DFT results

## the reaction Ir(MeCp)(chd)* → Ir(MeCp)* + chd* on Ir(211) precovered with 7.7 O per nm², 1.82 nm² cell, chd: 1,3-cyclohexadiene
harmonic transition-state theory on RPBE//rev-vdW-DF2 results
remark: the barrier may be far too high, as the path may not begin at the reactant's lowest pose; any barrier to entering the layer is left out; DFT didn't follow the whole path; may be too fast, as any rise to the separated fragments isn't counted
log10 of the reaction probability per collision from the gas (300 °C, if the layer doesn't block it): -16.1

## reaction Rh(cod)(Cp)* → Rh(cyclo[CH2CH2CHCHCH2CHCHCH])(Cp)* + H* on Rh(211) precovered with 7.3 CO per nm², 1.78 nm² cell, cod: 1,5-cyclooctadiene
harmonic transition-state theory on RPBE//rev-vdW-DF2 results
remark: the barrier may be far too high, as the path may not begin at the reactant's lowest pose; may be too fast, as any rise to the separated fragments isn't counted
log10 of the reaction probability per collision from the gas (300 °C, if the layer doesn't block it): -40.3

## reaction Ru(cod)(CO)3* → Ru(cyclo[CCH2CH2CHCHCH2CH2CH])(CO)3* + H* on Ru(0001) precovered with 1.3 cod per nm², 1.59 nm² cell, cod: 1,5-cyclooctadiene
harmonic transition-state theory on rev-vdW-DF2 results
remark: this method missed its lab check on clean surfaces' barriers; only an estimate, as no saddle converged; may be too fast, as any rise to the separated fragments isn't counted
log10 of the reaction probability per collision from the gas (300 °C, if the layer doesn't block it): 0.0

## the reaction CH3CH2I* → C2H5* + I* on Mo(110) precovered with 1.7 C6H6 per nm², 1.75 nm² cell
harmonic transition-state theory on rev-vdW-DF2 results
remark: this method missed its lab check on clean surfaces' barriers; any barrier to entering the layer is left out; further bonds break past the saddle
log10 of the reaction probability per collision from the gas (300 °C, if the layer doesn't block it): 0.0